DFT results

Crystal; Symmetry; Case; Method; Remark; Specific surface energy [J/m2]
β-SnF₂ (001) surface; -; film thickness 16.5 Å; DFT (PBEsol); -; 0.15
RuCoSi₂ (110) surface; P4/mmm, #123; film thickness 4.1 Å; DFT (PBE); -; 1.38
TiSnSe₄ (110) surface; Imma, #74; film thickness 5.2 Å; DFT (PBE); doubtful: it includes the strain energy of another functional's geometry; 0.17
Ru₃Rh (001) surface; Cmcm, #63; film thickness 8.6 Å; DFT (PBEsol); doubtful: it includes the strain energy of another functional's geometry; 2.86
half-Heusler MnCoSb (110) surface; -; film thickness 6.2 Å; MACE-MPA-0 (machine-learned potential); -; 1.14
PdPTe; Cm; (010) surface, 5.4 Å film; MACE-MPA-0 (machine-learned potential); doubtful; 0.39
CaCuP; P63/mmc; (11-20) surface, 6.0 Å film; PET-MAD-S 1.6 (machine-learned potential); -; 1.31
HfTiC₂ (110) surface; P4/mmm, #123; film thickness 4.5 Å; rev-vdW-DF2; doubtful: it includes the strain energy of another functional's geometry; 2.05
TiIrSi₂ (100) surface; Pmn2₁, #31; film thickness 5.9 Å; DFT (r2SCAN); doubtful: it includes the strain energy of another functional's geometry; 1.48
TiSi (100) surface; Cmmm, #65; film thickness 10.9 Å; PET-OMAD-S (machine-learned potential); -; 1.65
Ga5As4Sb; Imm2; (100) surface, 6.1 Å film; DFT (PBE); doubtful: it includes the strain energy of another functional's geometry; 0.56
TiNbCu2; P2/m; (001) surface, 8.8 Å film; DFT (r2SCAN); doubtful: it includes the strain energy of another functional's geometry; 2.13